Simulation summary

Within PBEsol, N5 Na1 Ta3 (Cmcm, orthorhombic) is found to have a weighted surface energy of the Wulff shape of 1.153 J/m^2, a largest {hkl} Wulff area fraction of 30 %, a flatness of the equilibrium crystal shape of 1.23, an elongation of the Wulff shape of 1.15, a Wadell sphericity of the Wulff polyhedron of 0.90 and a 5 nm particle formation energy of -0.960 eV per atom. Sb1 Sc1 Zr2 (I4̄, tetragonal) was studied in r2SCAN+rVV10, where its weighted surface energy of the Wulff shape equals 1.54 J/m^2, its largest {hkl} Wulff area fraction equals 30 %, its flatness of the equilibrium crystal shape equals 1, its elongation of the Wulff shape equals 1.06, its Wadell sphericity of the Wulff polyhedron equals 0.96 and its 5 nm particle formation energy equals -0.347 eV per atom. C1 Hf1 Nb1 (P4/nmm, tetragonal) was studied in r²SCAN, where its weighted surface energy of the Wulff shape equals 2.14 J/m^2, its largest {hkl} Wulff area fraction equals 37 %, its flatness of the equilibrium crystal shape equals 1, its elongation of the Wulff shape equals 1.11, its Wadell sphericity of the Wulff polyhedron equals 0.91 and its 5 nm particle formation energy equals -0.361 eV per atom. thortveitite-type Sc₂Si₂O₇ was studied in r2SCAN+rVV10, where its weighted surface energy of the Wulff shape equals 1.38 J/m^2, its largest {hkl} Wulff area fraction equals 42 %, its flatness of the equilibrium crystal shape equals 1.3, its elongation of the Wulff shape equals 1.091, its Wadell sphericity of the Wulff polyhedron equals 0.90 and its 5 nm particle formation energy equals -3.359 eV per atom. Within r²SCAN, ScFeAl (Cmcm) is found to have a weighted surface energy of the Wulff shape of 1.736 J/m^2, a flatness of the equilibrium crystal shape of 1.01, an elongation of the Wulff shape of 1, a Wadell sphericity of the Wulff polyhedron of 0.96 and a 5 nm particle formation energy of -0.152 eV per atom. C1 Pb1 Zr3 (Cmcm, orthorhombic) was studied in r2SCAN+rVV10, where its weighted surface energy of the Wulff shape equals 1.87 J/m^2, its largest {hkl} Wulff area fraction equals 29 %, its flatness of the equilibrium crystal shape equals 1.21, its elongation of the Wulff shape equals 1.03, its Wadell sphericity of the Wulff polyhedron equals 0.93 and its 5 nm particle formation energy equals -0.409 eV per atom. Lu7 Pd2 Te2 (Imm2, orthorhombic) was studied in r²SCAN, where its weighted surface energy of the Wulff shape equals 0.96 J/m^2, its largest {hkl} Wulff area fraction equals 39 %, its flatness of the equilibrium crystal shape equals 1.05, its elongation of the Wulff shape equals 1.31, its Wadell sphericity of the Wulff polyhedron equals 0.93 and its 5 nm particle formation energy equals -0.684 eV per atom. Hf2 N1 Zn1 (P6₃/mmc, hexagonal) was studied in r²SCAN (remark: with most of the surface rearranged), where its weighted surface energy of the Wulff shape equals 1.826 J/m^2, its largest {hkl} Wulff area fraction equals 30 %, its flatness of the equilibrium crystal shape equals 1, its elongation of the Wulff shape equals 1.18, its Wadell sphericity of the Wulff polyhedron equals 0.94 and its 5 nm particle formation energy equals -0.814 eV per atom. Within r²SCAN, K2 Sc3 Te6 (C2/m, monoclinic) is found to have a weighted surface energy of the Wulff shape of 0.32 J/m^2, a largest {hkl} Wulff area fraction of 25 %, a flatness of the equilibrium crystal shape of 1.15, an elongation of the Wulff shape of 1.08, a Wadell sphericity of the Wulff polyhedron of 0.92 and a 5 nm particle formation energy of -1.297 eV per atom. L21 Co₂ZrSn was studied in r²SCAN, where its weighted surface energy of the Wulff shape equals 2.033 J/m^2, its largest {hkl} Wulff area fraction equals 57 %, its flatness of the equilibrium crystal shape equals 1, its elongation of the Wulff shape equals 1, its Wadell sphericity of the Wulff polyhedron equals 0.96 and its 5 nm particle formation energy equals -0.152 eV per atom. Within r²SCAN, Ga3 Mg1 Sr2 (Cm, monoclinic) is found to have a weighted surface energy of the Wulff shape of 0.675 J/m^2, a largest {hkl} Wulff area fraction of 27 %, a flatness of the equilibrium crystal shape of 1.07, an elongation of the Wulff shape of 1.23, a Wadell sphericity of the Wulff polyhedron of 0.92 and a 5 nm particle formation energy of -0.301 eV per atom. In1 Ru1 Sc1 (P6̄2m, hexagonal) was studied in r²SCAN (remark: with most of the surface rearranged), where its weighted surface energy of the Wulff shape equals 1.23 J/m^2, its flatness of the equilibrium crystal shape equals 1.255, its elongation of the Wulff shape equals 1, its Wadell sphericity of the Wulff polyhedron equals 0.93 and its 5 nm particle formation energy equals -0.214 eV per atom.